First-principles data

YAlSi (I41md) by DFT-PBEsol → DOS near EF (about ±0.2 eV) 0.126 states/eV per atom
RuCo8S8 (I4/mmm), Se substituting for S (4-fold site), 1 in 16 by DFT-r2SCAN → DOS near EF (about ±0.4 eV) 0.523 states/eV per atom
ordered Mg₀.₅Zn₁.₅Y (P3̄m1, No. 164) by DFT-HSE06 → DOS near EF (about ±0.4 eV) 0.419 states/eV per atom
CuAu₅Ag₄ (P2/m, No. 10) by DFT-r2SCAN → theoretical bandgap energy 0.0 eV